compound & symmetry & theory & result \\
\hline
Rh$_{7}$Si$_{4}$Y$_{3}$ & C2/m & r²SCAN & reflectivity at 450 nm 54 %; reflectivity at 550 nm 54 %; reflectivity at 633 nm 56 %; reflectivity at 650 nm 57 % \\
AsFe$_{2}$Se$_{3}$ & Pm & r²SCAN & ⟨V$_{Bader}$⟩(Fe) 10.5 Å^3; ⟨V$_{Bader}$⟩(As) 18.5 Å^3; ⟨V$_{Bader}$⟩(Se) 19.8 Å^3 \\
IrSi$_{2}$Y$_{6}$ & P$\bar{6}$2m & r²SCAN & ⟨V$_{Bader}$⟩(Y) 18.4 Å^3; ⟨V$_{Bader}$⟩(Ir) 41.3 Å^3; ⟨V$_{Bader}$⟩(Si) 37.1 Å^3 \\
Cs$_{3}$IO$_{5}$ & Cmcm & r²SCAN & rate of change of the band gap with pressure 24.4 meV/GPa; calculated band gap volume deformation potential -0.67 eV; calculated dE_g^dir/d ln V -0.67 eV; inverse volume compressibility 27.7 GPa \\
C$_{3}$MgS$_{6}$Ta$_{6}$ & C2/m & r²SCAN & reflectivity at 450 nm 36 %; reflectivity at 550 nm 28 %; reflectivity at 633 nm 25 %; reflectivity at 650 nm 25 % \\
Chevrel-phase LaMo$_{6}$Se$_{8}$ & - & r²SCAN & ⟨V$_{Bader}$⟩(La) 22.2 Å^3; ⟨V$_{Bader}$⟩(Mo) 14.3 Å^3; ⟨V$_{Bader}$⟩(Se) 26.5 Å^3 \\
CrHf$_{6}$Sb$_{2}$ & P$\bar{6}$2m & r²SCAN & d$_{NN}$(Hf–Cr) 2.63 Å; d$_{NN}$(Hf–Sb) 2.97 Å \\
SrAuSn & Pnma & r²SCAN & Fermi-level DOS projected onto Sr 4d orbitals (per eV per Sr atom) 0.28; Fermi-level DOS projected onto Au 5d orbitals (per eV per Au atom) 0.068; Fermi-level DOS projected onto Sn 5s orbitals (per eV per Sn atom) 0.023; Fermi-level DOS projected onto Sn 5p orbitals (per eV per Sn atom) 0.40 \\
Co$_{4}$IrNi$_{4}$ & C2/m & r²SCAN & m(Ir) 0.76 Bohr magnetons \\
Ba$_{4}$Fe$_{2}$I$_{5}$S$_{4}$ & I4/m & r²SCAN+rVV10 & K/μ 1.84; longitudinal acoustic velocity 3.33 km/s; v$_{t}$ 1.87 km/s; Debye-averaged speed of sound 2.08 km/s; θ$_{D}$ 194 K; minimum phonon thermal conductivity 0.39 W/m-K \\
K$_{2}$Cu$_{5}$(OH)$_{4}$Cl$_{8}$·2H$_{2}$O & Pc & r²SCAN & hole effective mass along c 4.7 m_0; b-axis hole mass m$_{h}$,b 7.2 m_0 \\
La2Al3Si & Pmm2 & r²SCAN & principal EFG component V$_{zz}$ at the Si site -1.10 ×10²¹ V/m²; asymmetry parameter η of the Si EFG tensor 0.72 \\